Crystal & Symmetry & Case & Functional & Remark & Result \\
\hline
hexagonal TaSi$_2$ & P6$_2$22, no. 180 & substitutional Mn on the Si site ($\mathrm{Mn_{Si}}$), element-rich limits at μ$_i$ = μ$_i$(pure element) or where a vacancy formation energy reaches zero, other compounds neglected & RPBE on r²SCAN geometries & not checked against measurements & dissolution energy of Mn from bulk Mn (Ta-rich) 0.26 eV; dissolution energy of Mn from bulk Mn (Si-rich) 0.93 eV \\
monoclinic HfO2 & P21/c & interstitial F next to interstitial H, net spin 1 μB at charge -1 and 0 μB at charge -2, in a metastable form at charge -2 & r²SCAN & one charge is never the lowest (negative U); the pair isn't bound at some charges; one charge would lose its carrier to a band; such values missed their lab check & Franck–Condon relaxation energy in charge state -1 after a vertical transition from charge state -2 0.51 eV; mean number of phonons emitted (Huang–Rhys factor) on relaxing in charge state -1 from the charge -2 geometry 15; effective vibrational energy ħΩ of the charge -1 state along the -1/-2 configuration coordinate 19 meV; effective vibrational energy ħΩ of the charge -2 state along the -1/-2 configuration coordinate 19 meV \\
amorphous In-Zn mixed oxide with a molar In-to-Zn ratio of 1:1 & - & 90 O atoms, pristine structure from quench run 3 & r²SCAN & such values missed their lab check; a learned potential made the glass & all-site mean magnitude of C_Q (e²qQ/h) for ¹⁷O 2.51 MHz; mean abs(C_Q) of ¹⁷O (8 sites, O–metal CN = 3) 3.48 MHz; mean abs(C_Q) of ¹⁷O (79 sites, O–metal CN = 4) 2.38 MHz; mean abs(C_Q) of ¹⁷O (3 sites, O–metal CN = 5) 3.20 MHz \\
pristine p(2×2)-reconstructed Si(100) with buckled dimers & - & N atom (in C9H17HfN2; bonded to 2 C and Hf) of the adsorbed product of the step HfCp(NMe2)3 → Hf(C5H5)(NMe2)2* + NMe2*, coverage = 0.85/nm2 & r²SCAN ΔSCF on r²SCAN+rVV10 geometries & not checked against measurements; the product may have lower forms & N 1s core-level shift relative to N bonded to 2 C and one Hf in gas-phase CpHf(NMe2)3 0.51 eV; initial-state contribution to ΔE$_B$(N 1s), referenced to the N site with one Hf and 2 C neighbors in Hf(C5H5)(NMe2)3(g) 2.06 eV; screening part of the nitrogen 1s core-level shift measured from N with 2 C and one Hf as bonded neighbours in CpHf(NMe2)3 vapour -1.55 eV \\
TiN(001)–amorphous Ta$_2$O$_5$–TiN(001) junction & - & O atom (bonded to 3 Ta at 1.97 to 2.75 Å and 1 Ti at 2.07 Å; 2.1 Å into the amorphous Ta2O5 from the electrode's outer plane) in a stack & PBEsol ΔSCF on r²SCAN geometries & atoms' shifts narrowly missed their lab check; one small model of the interface; the oxide's binding energies are probably too high & O 1s core-electron binding energy (CEBE) from the Fermi level, with one-line calibration to experiment 530.76 eV \\
reaction AlH2(Cp)* → AlH(Cp)* + H* on Al-terminated Al3Ti(110) & - & - & r²SCAN+rVV10//rev-vdW-DF2 & this method puts whole depositions too far uphill & reaction energy for separately adsorbed reactants and products 0.14 eV \\
SiClF$_3$(a) → SiClF$_2$(a) + F(a) on the Si-terminated (112) face of the tetragonal polymorph of MoSi$_2$ & - & - & RPBE//rev-vdW-DF2 & only an estimate, as no saddle converged; the reactant is unbound in this method, so this means little & E$_a$ from the adsorbed reactant 1.02 eV \\
reaction Cu(hfac)(vtms)* → Cu(vtms)* + hfac* on Al-terminated θ-CuAl2(001) precovered with 15.9 Al per nm² & - & 1.83 nm² cell, hfac: hexafluoroacetylacetonate, vtms: vinyltrimethylsilane, SiC5H12 & harmonic transition-state theory on rev-vdW-DF2 & this method missed its lab check on clean surfaces' barriers; the saddle has no imaginary mode on a rigid slab; the surface itself rearranges; may be too fast, as any rise to the separated fragments isn't counted & log10 of the probability of reaction per surface impingement from the gas at 300 °C 0.0 \\
amorphous Al$_2$O$_3$ surface bearing 7.2 OH groups per nm² & - & reaction Mo(CO)6 → Mo(CO)5* + CO at a full inhibitor layer of butylamine (bound by BuNH2 + OH* → C4H10N* + H2O; 3.6 per nm²), less one molecule per cell,, 10 Pa gas pressure, 1.11 nm² cell & transition-state theory on rev-vdW-DF2//r²SCAN+rVV10 & not checked against measurements; an unconfirmed saddle; one patch of a glass that a learned potential made; the separated products may be too high; the slab has a lower form; with estimated vibrations & log10 of the site-normalized net reaction rate in s⁻¹ at 150 °C, with competing channels neglected -8.4; log10 of the site-normalized net reaction rate in s⁻¹ at 250 °C, with competing channels neglected -6.7; log10 of the site-normalized net reaction rate in s⁻¹ at 350 °C, with competing channels neglected -5.6 \\
monoclinic Al$_7$GaN$_8$ & Cm, no. 8 & Co interstitial defect ($\mathrm{Co_{i}}$), atomically ordered alloy & r²SCAN & - & cobalt Bader net charge at a total defect charge of +3 0.86 e; cobalt Bader net charge at a total defect charge of +1 0.34 e; cobalt Bader net charge at a total defect charge of 0 -0.16 e; cobalt Bader net charge at a total defect charge of -1 -0.56 e \\
cuprite (Cu$_2$O) & - & vacancy–N defect pair ($\mathrm{Va_{O}}$–$\mathrm{N_{O}}$), charge -1, atom: Cu with 1 O at 1.95 Å and 3 Cu at 2.44 Å, 1.4 Å from the defect & PBEsol ΔSCF on r²SCAN geometries & such values missed their lab check, which had only other elements & Cu 2p XPS chemical shift relative to the defect-free host -0.58 eV \\
a-InGaZnO$_4$ & - & random O atom, no defects & r²SCAN with half a core hole & such values missed their lab check; a learned potential made the glass & mean O K-edge leading-edge position at 0.25 Mb for the 3 sites with 2 In and 2 Zn in the first coordination shell (1 eV broadening, calibrated to the experimental ZnO peak position) 531.57 eV; mean O K-edge leading-edge position at 0.25 Mb for the 3 sites with 3 In and 1 Ga in the first coordination shell (1 eV broadening, calibrated to the experimental ZnO peak position) 532.02 eV; mean O K-edge leading-edge position at 0.25 Mb for the 5 sites with 3 In and 1 Zn in the first coordination shell (1 eV broadening, calibrated to the experimental ZnO peak position) 531.63 eV; mean O K-edge leading-edge position at 0.25 Mb for the 5 sites with 1 In and 2 Ga in the first coordination shell (1 eV broadening, calibrated to the experimental ZnO peak position) 532.36 eV; ⟨E$_{onset}$⟩ of the O K edge (mean of 3 sites coordinated to 1 In + 2 Ga + 1 Zn, σ$_{abs}$ = 0.25 Mb, broadening 1 eV, aligned to exp. ZnO peak) 532.72 eV; ⟨E$_{onset}$⟩ of the O K edge (mean of 11 sites coordinated to 1 In + 1 Ga + 1 Zn, σ$_{abs}$ = 0.25 Mb, broadening 1 eV, aligned to exp. ZnO peak) 531.76 eV \\